Computed values

crystal	case	theory	remark	adsorption energy (negative if bound) [eV]
SiH3N(CH3)2 adsorbed on a Ni/Si-terminated NiSi(111) slab already carrying 1.3 iPr-amd per nm²	1.54 nm² cell, iPr-amd: N,N'-diisopropylacetamidinate	r2SCAN+rVV10//rev-vdW-DF2	the same calculation in rev-vdW-DF2 missed its lab check on clean surfaces; an adsorbed state may be short-lived	-0.83
CH3CH(CH3)OH(ads) on Ir(111) with an initial EtCp coverage of 1.9 per nm²	surface cell area 1.61 nm²	rev-vdW-DF2	this method missed its lab check on clean surfaces	-0.71